[PBE] HfO6Si2 [#21]: atomic volume = 17 A^3/atom
[PBE] Mg-Cd compound Mg2Cd [#63], +1.6% uniaxial strain along [010]: atomic volume = 22 A^3/atom